Compound, Space group, System, Theory, Remark, Result
indium gallium zinc oxide, R3m, "La incorporated on the Zn sublattice (La_Zn), ordered approximant, +1 charged defect, excl. free-carrier scattering, directional avg.", r2SCAN + T-matrix and Boltzmann transport, "this method missed its lab check on dopants that give free carriers; the defect's scattering is probably a little low; the real, disordered material conducts heat much less well", threshold defect concentration (lowering the lattice thermal conductivity at 300 K by 10%) 6.3e+18 cm⁻³; threshold defect concentration (lowering the lattice thermal conductivity at 300 K by 50%) 1.7e+20 cm⁻³
AlCl* → Al* + Cl* on Ni(111), -, -, rev-vdW-DF2, this method missed its lab check, activation barrier from the adsorbed reactant 0.85 eV; energy of the transition state relative to the gas-phase reactant -2.09 eV
a free-standing (011) film of 8 cation layers cut from polar orthorhombic (Pca21) Hf0.5Zr0.5O2, -, "polar axis c, Hf and Zr in alternate planes, bare, faces named by its polarization as cut", r2SCAN+rVV10, "not checked against measurements; the film left that phase as it relaxed, and what it became depends on the search", effective coordination number in cation layer 1 (counted from the polarization's positive face) 5.6; effective coordination number in cation layer 2 (counted from the polarization's positive face) 6.5; effective coordination number in cation layer 3 (counted from the polarization's positive face) 6.3; effective coordination number in cation layer 4 (counted from the polarization's positive face) 6.4; effective coordination number in cation layer 5 (counted from the polarization's positive face) 6.4; effective coordination number in cation layer 6 (counted from the polarization's positive face) 6.3
adlayer of acac on Al-terminated RuAl(100), -, "1.61 nm² cell, acac: acetylacetonate", rev-vdW-DF2, "not checked against measurements; a forced packing, past saturation", "mean formation energy per adsorbate (5.6 per nm², against CH4(g), H2O(g) and H2(g)) 4.49 eV"
H diffusion in bulk Ru, -, -, r²SCAN, this method missed its lab check, energy of the substitutional H above the most stable state of H there 2.39 eV; energy of the interstitial H above the most stable state of H there 0.00 eV
Al(N(CH3)2)Cl2 adsorbed on Al/Ir-terminated IrAl(110), -, -, detailed balance with unit sticking on r2SCAN+rVV10//rev-vdW-DF2, the same calculation in rev-vdW-DF2 missed its lab check on binding energies, log10 of the desorption rate constant in s⁻¹ (200 °C) -10.8; log10 of the desorption rate constant in s⁻¹ (300 °C) -5.8; log10 of the desorption rate constant in s⁻¹ (400 °C) -2.2
an O vacancy in amorphous In-Ga oxide (In:Ga = 1:5), -, 180-atom sample no. 4, DD-PBE0, a learned potential made the glass; not checked against measurements; corrected for the glass's own relaxation, long-range migration barrier from the deepest site (charge +2) 1.33 eV
ZnF2 on W(110), -, -, detailed balance with unit sticking on RPBE//rev-vdW-DF2, "the same calculation in rev-vdW-DF2 missed its lab check on binding energies; an adsorbate has partly split; some starts fell apart, so it may be short-lived", log10 of the desorption rate constant in s⁻¹ (200 °C) -4.4; log10 of the desorption rate constant in s⁻¹ (300 °C) -1.1; log10 of the desorption rate constant in s⁻¹ (400 °C) 1.2
otherwise H-covered Ge(110), -, "band of the S-H stretch of SH bonded to Ge (one mode per cell) at the reacting site after the step H2S(g) → SH* + H* (at two bonded surface atoms (bare Ge and bare Ge)), 1.4 nm² cell", r2SCAN+rVV10, "not checked against measurements; this method's intensities are noisy on Si and Ge, and weak ones by twofold or more; the product may have lower forms", "infrared intensity (per cell, field normal to the surface) 0.2 km/mol"
alpha-quartz GeO2, P3121, "H migration by the interstitial mechanism, path: the lowest for long-range travel, charge +1", HSE, not checked against measurements, migration barrier 0.36 eV
inward diffusion of N at the Pt(111) surface, -, "the most weakly bound atom of an adsorbed layer of 4.2 N atoms/nm² (2 per cell), with the others left on the surface, from its most stable site on the surface to that up to 2.15 Å deep", RPBE + harmonic transition-state theory on rescaled rev-vdW-DF2 geometries and vibrations, "not checked against measurements; metastable, as a structure with two adatoms bonded lies lower", log10 of the rate constant in s⁻¹ (200 °C) 3.2; log10 of the rate constant in s⁻¹ (300 °C) 4.9; log10 of the rate constant in s⁻¹ (400 °C) 6.0
polar orthorhombic (Pca21) HfO2 with Si on 3.12% of the cation sites and Ti on 3.12% of the cation sites, -, "stress-free, one quasi-random Hf30SiTiO64 cell, single domain, axis 1 the long one and 3 along the polarization as counted from fluorite", HSE, not checked against measurements, elastic constant C44 91 GPa; elastic constant C55 57 GPa; elastic constant C66 112 GPa